Simulation summary

Formula, Case, Functional, Remark, est. post-escape outward K.E. of I (recoil energy 3.231 eV) [eV], est. post-escape outward K.E. of I (recoil energy 4.349 eV) [eV]
initially clean Cu(111) surface with I at a coverage of 1.5 × 10¹⁴ cm⁻², "recoil ejection of I from the surface, 0.66 nm² slab at 0 K, outermost I launched along the outward normal, 3 bonds to substrate Cu", r2SCAN molecular dynamics, not checked against measurements, 0.16, 1.31